crystal; symmetry; system; functional; remark; result
low-density amorphous structure of InGaZnO4 at 4.75 grams per cubic centimetre; -; "O atom (neighbours Ga at 1.85 Å (which has 5 O), Zn at 1.88 Å (4 O), In at 2.09 Å (5 O); 2.77 Å from the defect) at an O vacancy holding one H (charge -1; as H on metal; the missing O was bonded to 2 In and 1 Ga; nearest metals Ga at 1.9 Å, In at 2.0 Å, In at 2.2 Å, Zn at 3.3 Å and Zn at 3.4 Å)"; LAK on r2SCAN geometries; "such values missed their lab check; a learned potential made the glass; the structure isn't a minimum in HSE06; metals trap two of the electrons, and in HSE06 such forms are almost never as stable as charge +1"; "¹⁷O quadrupolar coupling constant C_Q 4.67 MHz; quadrupolar asymmetry parameter ηQ 0.57"
nickel monosilicide; Pnma; freestanding 1.84 nm thick membrane with (010) surface orientation, made, slab of 11 atomic layers, ordered H adlayer (3.5 atoms/nm²) on the top surface; RPBE on rescaled r2SCAN geometries; -; N(EF) per atom of the conductor 0.351 states/(eV atom)
bcc Mo Σ3 (111)[1-10] symmetric tilt GB with Ru at the boundary; -; substituted for Mo, areal solute concentration 5.82 atoms/nm²; PBEsol + Landauer transport; "the same calculation in r2SCAN missed its lab check on pure metals' clean boundaries; may not be converged"; "solute-induced increase in specific grain boundary resistance 0.399 fΩ m²; resistance–area product (RA) 1.17 fΩ m²; mean reflection coefficient for electrons 59.4 %; Landauer–Büttiker conductance per unit area 0.5074 ×10¹⁵ S/m²"
single Cu adatom on α-cristobalite SiO2(101) with 4.9 Si-CH3 per nm²; -; without surface reaction; rev-vdW-DF2; the same calculation in r2SCAN+rVV10 missed its lab check; adsorption energy relative to the isolated gas-phase atom (positive = exothermic) 0.26 eV
CF2/Si(100)-(2×1)-Cl (one Cl bonded to each dimer atom); -; molecularly adsorbed at 0.85 per nm²; r2SCAN+rVV10; at best metastable, as a reacted form is lower in r2SCAN+rVV10; "net charge of the adsorbed species by Bader partitioning -0.01 e; vacuum-level change caused by the adsorbate 0.01 eV"
first intermediate in the aqueous cleavage of the Si-Si bond of SiF-Si at a corner of a ten-atom cage cut from silicon and capped with H, as on a (111) face (a cluster model of silicon) by HF2⁻; -; "3 further explicit waters, etchant at 1 mol/L, associative path; at this point: adduct"; ωB97M-V/SMD//B3LYP-D4; -; "Wiberg bond index (WBI) for the Si-Si bond to the departing group 0.93; IAO partial charge of the central Si 0.82 e; IAO-derived partial atomic charge on the Si being displaced 0.16 e"
pristine (0001) facet of α-phase Al2O3; -; "C atom (in C6H16NSi; bonded to 3 H and C; one of 4 alike) of reacted SiH3(NiPr2) (split into C6H16NSi (on Al and O) and H (on Al)), coverage 0.73 × 10¹⁴ cm⁻²"; r2SCAN on r2SCAN+rVV10 geometries; other products may be lower; "initial-state Bader charge of C (no core hole) -0.01 e; net Bader charge of the core-ionized carbon atom, core-hole charge included -1.12 e; adsorbate's uptake of Bader electrons in response to core ionisation (overstates the charge transfer) 0.09; initial-state ΔBE(C 1s) range across like atoms (max − min) 0.33 eV"
4H-silicon carbide; P63mc; Fe-for-C substitution, Wyckoff site 2a, coordination number 4 with Si ligands, mean distance 1.89 Å, each chemical potential equal to the energy per atom of the pure element; r2SCAN with HSE06 band edges; not checked against measurements; "formation energy with the Fermi level at midgap 5.50 eV; stable charge state q at midgap EF 1 e"
atomic H adsorbed on hydroxylated monoclinic HfO2(-111), with 2.3 terminal OH, 2.3 bridging OH and 2.3 H2O per nm²; -; coverage of 0.76 × 10¹⁴ cm⁻²; rev-vdW-DF2//r2SCAN+rVV10; not checked against measurements; "E_slab+ads − E_slab − E_ads,free -0.59 eV; adsorption energy using one-half the total energy of free H2 as the zero 1.84 eV"
non-crystalline SiOₓ of composition x = 1.5 (Si44O66 cell); -; reaction Si-O + HF → Si-F + H-O of one molecule with one Si-O bond, one bond chosen as representative, 1.64 Å long, coordination 4 O at the attacked Si and 2 Si at the leaving O, angle at that O 124°; PBE0-D3(BJ) on r2SCAN+rVV10 geometries; "the same calculation in r2SCAN+rVV10 missed its lab check on reaction energies; the glass is a bond-switching model"; ΔrE relative to the infinitely separated molecule and glass, negative if exoergic 0.41 eV
Br atom elimination from InBr2 upon gas-phase electron capture to leave the InBr⁻ anion; -; -; CCSD(T)//ωB97X-D3(BJ); not checked against measurements; 0 K thermochemical threshold energy 0.81 eV
Ru(0001) surface with a 1/4 ML p(2×2) oxygen adlayer in hcp hollow sites; -; N atom (bonded to 3 H, and to Ru of the surface) of intact adsorbed NH3, coverage 0.99 × 10¹⁴ cm⁻²; r2SCAN+rVV10; -; "interatomic distance between bonded N and H atoms 1.02 angstrom; N–Ru(surf) bond length 2.18 angstrom; vertical position with respect to the top non-H surface atom prior to adsorption 1.0 angstrom"